First-principles data

r2SCAN run on YCoGe2 [Cmcm] (remark: not checked against measurements) finished: Y-s fraction of the projected DOS at the Fermi energy = 1 %, Y-p fraction of the projected DOS at the Fermi energy = 1 %, percentage Y d character of the projected density of states at the Fermi level = 26 %, Co-s fraction of the projected DOS at the Fermi energy = 1 %, Co-p fraction of the projected DOS at the Fermi energy = 2 %, percentage Co d character of the projected density of states at the Fermi level = 42 %